Crystal; System; Functional; Length of the new silicon–nitrogen bond in the reaction product [Å]
(0001) face of β-Si₃N₄ bearing 6.0 NH₂ and 6.0 NH per 100 Å²; "reaction Ga-N-H* + SiH2Cl2 → Ga-N-SiH2Cl* + HCl (next cycle's ligand exchange; following N-H* + GaMe3 → N-GaMe2* + CH4 and then N-GaMe2* + NH3 → N-GaMe(NH2)* + CH4 and then N-GaMe(NH2)* + NH3 → N-Ga(NH2)2* + CH4; the grafted Ga is bonded to one N and one NH2 of the surface), 1.50 nm² cell"; r2SCAN+rVV10; 1.67